Simulation summary

Crystal	Symmetry	System	Theory	Remark	Result
ZB gallium monoarsenide	-	fluorine at the arsenic position (F_As), net spin 1 μB at charge +1 and 0 μB at charge 0	HSE06	one charge is never the lowest (negative U); it has rearranged away from the named sites; one vibration describes it poorly; from an extrapolated curve; such values missed their lab check	Huang-Rhys parameter for charge state +1, from the relaxed geometry of charge state 0 76
hexagonal elemental ruthenium	P63/mmc	one sulfur atom captured by a single vacancy, S next to 9 Ru	PBEsol on rescaled r2SCAN geometries	not checked against measurements; the small cell strains the interstitial, raising its energy	vacancy trapping energy of interstitial sulfur neglecting zero-point energy (positive when trapping is favorable) 5.31 eV; zero-point-corrected vacancy binding energy E_bind of interstitial S (ZPE from r2SCAN, positive when binding is favorable) 5.36 eV
hexagonal tantalum disilicide	P6222	iridium at the silicon position (Ir_Si), rich limits set by the pure elements or spontaneous vacancies, ignoring other compounds	PBEsol on r2SCAN geometries	not checked against measurements	Ir impurity formation energy in the Ta-rich limit, referenced to bulk Ir 0.22 eV; Ir impurity formation energy in the Si-rich limit, referenced to bulk Ir 1.10 eV
monoclinic zirconium(IV) oxide	-	magnesium–vacancy defect pair (Mg_Zr–V_O), charge -1, spin 1/2, on the O site with 3 Zr at a mean 2.09 Å, about C1 symmetry, nucleus: Mg with 6 O at 2.04 to 2.36 Å, part of the defect, 4.22 Å from the atom with the most spin	HSE06	the isotropic part lacks core polarization	A_iso(²⁵Mg) -2.45 MHz; anisotropic ²⁵Mg hyperfine coupling constant b (A∥ = a + 2b) -0.35 MHz
sapphire (aluminum(III) oxide)	-	interstitial nickel atom (Ni_i), neutral	PBEsol (partly with r2SCAN force constants) + T-matrix	not checked against measurements	frequency of the lowest phonon-scattering resonance, sharp or broad, determined from scattering phase shifts 2.1 THz
amorphous SiO2 slab carrying 4.1 F atoms per nm² of surface	-	etch step (*O)2SiF2 + HF(g) + HF(g) → (*O)SiF3 + *OH + HF(g) (HF breaking the Si-O back bond, with a second HF as the proton's relay; once the site has reacted with 1 HF), at the Si that starts bonded to F at 1.56, F at 1.57, O at 1.60 and O at 1.60 Å, whose 1.60 Å bond breaks, 1.45 nm² cell	transition-state theory on HSE06-D3(BJ)//r2SCAN+rVV10	r2SCAN+rVV10 missed its lab check on barriers; a higher saddle may lie on the way; one patch of a glass that a learned potential made; one site of one small amorphous model; the surface is metastable, as it has a lower form	log10(k/s⁻¹) for barrier crossing from the adsorbed state at 25 °C -2.6; log10(k/s⁻¹) for barrier crossing from the adsorbed state at 250 °C 3.5; log10(k/s⁻¹) for barrier crossing from the adsorbed state at 600 °C 6.7
MoH2Cp2 adsorbed on Si-terminated tetragonal MoSi2(112) precovered with 3.0 (Cp) per nm²	-	1.65 nm² cell	r2SCAN+rVV10//rev-vdW-DF2	the same calculation in rev-vdW-DF2 missed its lab check on clean surfaces; an adsorbed state may be short-lived; the search may have missed a lower arrangement of the layer; it binds differently on the clean surface	E_ads − E_ads(clean surface), positive if weaker 0.37 eV
cubic cobalt disilicide	Fm-3m	brittle cleavage along a (111) sheet of Mn solutes occupying Co lattice sites, fluorite-type structure, 2.05 Mn per nm² or 1 per 4 primitive cells of the plane, neutral cell, cut between atomic planes 1.53 Å apart, with Si outermost on both sides	RPBE on rescaled r2SCAN geometries	not checked against measurements	segregation energy per Mn atom from the bulk to the relaxed fracture surface (negative for an embrittler) -0.14 eV; relative shift of the relaxed separation work from the pure-crystal value -1.8 %; relaxed W_sep (total for the two surfaces) 2.58 J/m^2